ZrAl3 (I4/mmm), unsupported 5.38-nm-thick nanosheet with (001) faces, made, D0₂₃, 37 atomic layers, symmetric Al termination, cleaved 2.14 Å above the next Al–Zr plane by r2SCAN → relaxed interlayer distance between layers 1 and 2 from the top 2.088 angstrom, relaxed interlayer distance between layers 2 and 3 from the top 0.054 angstrom, relaxed interlayer distance between layers 3 and 4 from the top 2.062 angstrom
CuAl2 (I4/mcm), free-standing 1.12 nm thick (101) film, 18 atomic layers, both faces Al-terminated and cut 0.34 Å above the next Cu layer, with 4.3 O atoms/nm² adsorbed in an ordered layer on the top face by r2SCAN → relaxed interlayer distance between layers 1 and 2 from the top 0.274 angstrom, relaxed d_2,3 (top layer = 1, negative for inverted layer order) -0.137 angstrom, relaxed interlayer distance between layers 3 and 4 from the top 1.590 angstrom